ZrN (Fm-3m), F bound to the N vacancy | RPBE on rescaled r²SCAN geometries (remark: not checked against measurements) | log10 of the vacancies per host atom needed to trap half of the F (100 °C): -41.9 | log10 of the vacancies per host atom needed to trap half of the F (400 °C): -23.7 | log10 of the vacancies per host atom needed to trap half of the F (800 °C): -15.3
In-Ga-Zn oxide (amorphous, 5:1:3 metal atomic ratio), O atom (bonded to 3 In and 1 Zn; 3.06 Å from the defect) at an O vacancy (charge 0; the missing O was bonded to 3 In; nearest metals In at 2.0 Å, Zn at 2.2 Å, In at 2.4 Å, In at 2.5 Å and In at 2.9 Å) | r2SCAN (remark: such values missed their lab check; a learned potential made the glass; the structure isn't a minimum in HSE06; it may ionize in a larger cell) | quadrupole coupling C_Q of ¹⁷O: 2.79 MHz | field-gradient asymmetry η: 0.85
the reaction CH2C(C)O* → CH2* + CCO* on Ru(0001) | optB88-vdW//rev-vdW-DF2 (remark: not checked against measurements) | reaction energy (each species adsorbed separately): -0.24 eV
3C-SiC (F-43m), zirconium atom occupying a carbon lattice site (Zr(C)), q = +2, Zr relaxed into a vacancy–Zr_i-like complex, phonon–electron scattering omitted, n_def = 1 × 10^20 cm^-3 | r²SCAN + T-matrix and Boltzmann transport (remark: this method missed its lab check on dopants that give free carriers; the defect's scattering is probably a little low; may not be converged in the phonon mesh) | reduction of the lattice thermal conductivity at 300 K: 69 % | added thermal resistivity at 300 K: 4.4 m K/kW